According to r2SCAN, substitutional platinum on the palladium site (Pt(Pd)) (site 1 of 3) in Mg2Pd8Zn (No. 123) (1 in 32) has an a-axis length of 3.959 angstrom, a cell parameter along the c axis of 10.90 angstrom, an average of the 12 shortest interatomic distances from the doping site of 2.777 angstrom and an atomic volume change ΔΩ/Ω0 of -0.004 %.

According to r2SCAN+rVV10, substitutional aluminum on the manganese site (Al(Mn)) in MnTe2 (No. 63) (1 in 8) has an electronic density of states near the Fermi level (within about 0.4 eV) of 0.335 states/eV per atom, a spin polarisation near the Fermi level of 7.97 %, a total magnetic moment per cell of 3.126 μB and a largest on-site spin moment of 3.741 μB.

At the r2SCAN level, a (10-10)-oriented ordered CaCu2Si0.5Ge0.5 surface (No. 164) (3.5 Å film) shows an electronic density of states near the Fermi level (within about 0.2 eV) of 0.392 states/eV per atom.

At the r2SCAN level, Ta2NbRu3GeSi2 (No. 38) shows a crystal density of 10.98 g cm⁻³, an average nearest-neighbour interatomic distance of 2.512 angstrom, an a-axis length of 3.852 angstrom, a lattice parameter b of 10.96 angstrom, a cell parameter along the c axis of 6.351 angstrom and a mean bond length at the Ta site for 15-fold coordination of 2.956 angstrom.

According to r2SCAN, a neutral vacant zirconium site (Va(Zr)) in ZrV4Mo (No. 216) (24-atom cell) has a maximum atomic displacement in the host lattice of 0.128 angstrom.

According to HISS, a (101)-oriented Sr3Ti2O6 surface (No. 139) (11.5 Å film) has a workfunction of 1.91 eV.

At the AM05 level, ordered LaGa0.5Al3.5 (No. 115) shows an E_form of -0.34 eV per atom.

At the HSE06 level, the (11-20) surface of Mg2Zn3S2Te3 (R3m) (6.3 Å film) shows a calculated lowest direct bandgap of 3.028 eV.